Computed values

Calculations on Pt1 Se1 Te1 in No. 156 with r2SCAN+D3 yield a mass density of 9.88 g/cc, a ΔE vs. competing phases of 14 meV atom⁻¹ and a density of states at the Fermi level of 0.30 per eV per atom.